delafossite CuRhO$_2$, temperature: 300; HSE06 hybrid DFT; HSE06 BTE lattice thermal conductivity κ$_L$ in the best-conducting direction at 300 K 117.64 W m⁻¹ K⁻¹; isotropic average of κ$_l$ at 300 K in the absence of isotopic disorder (HSE06 Boltzmann transport calculation) 116.57 W m⁻¹ K⁻¹; proportion of heat-carrying phonon scattering due to 4-phonon interactions at 300 K (Peierls-Boltzmann equation, HSE06 hybrid functional) 12.0 %; mean free path above which phonons carry half of the heat at 300 K (Boltzmann transport, HSE06) 147.2 nm; phonon thermal conductivity along a at 300 K from the BTE with HSE06 force constants 117.64 W m⁻¹ K⁻¹; κ$_L$ along b at 300 K (BTE, HSE06) 117.64 W m⁻¹ K⁻¹
CuInTe2 in I-42d, (111) surface; r2SCAN+rVV10 (remark: may be polar); surface formation energy 0.56 J/m²
Rb2FeGeO4 in I-4; r2SCAN+U; theoretical electronic band gap 2.14 eV
Ge3 Nd2 Zn6 in P$\bar{6}$2m; r2SCAN meta-GGA; B$_0$ 86 GPa
Fe1 Hf1 Te1 in F$\bar{4}$3m, (110)-oriented surface, no spin; r2SCAN meta-GGA; work function Φ 3.58 eV
BeAl10O16 in R3m; r2SCAN meta-GGA; formation energy per atom -3.24 eV per atom
Co4 Hf1 Ta1 in F$\bar{4}$3m; r2SCAN, Reuss's bound at 300 K; Reuss bulk modulus K$_R$ at 300 K (r2SCAN) 194.5 GPa
Al1 Cu3 I2 Te2 in P$\bar{4}$m2; r2SCAN meta-GGA; B$_0$ 49 GPa
In1 K11 O16 P4 in P1; r2SCAN+rVV10; formation energy per atom -2.36 eV per atom
CaTi4(PO4)6 in R-3; r2SCAN meta-GGA; elastic shear modulus 54 GPa; Young's modulus of elasticity 129 GPa
Hg1 Pt1 Sb1 in F$\bar{4}$3m; r2SCAN+rVV10; B$_0$ 114 GPa
Y2SeI2 in P-3m1; r2SCAN+rVV10, for the best-conducting or the mean polarisation (remark: above a zero of ε1 at 0.23 eV that is too damped to count); lowest plasmon resonance energy (max-conductivity or avg. polarization) 15.76 eV
Au3 Ni1 O6 in P3$_1$21; r2SCAN+U; net magnetic moment μ 0.10 μ_B/atom
Sc(C2H3O3N2)(OH)F in P21; HSE06 hybrid DFT; theoretical electronic band gap 6.09 eV
Ac1 K1 S2 in I4$_1$/amd; r2SCAN+rVV10; density ρ 4.60 g/cm³; E$_{hull}$ (compound itself excluded from the hull) 38 meV atom⁻¹; E$_{coh}$ per atom 4.88 eV per atom
Fe1 O3 Ti1 in Cc; r2SCAN+U; elastic shear modulus 73 GPa; Young's modulus of elasticity 192 GPa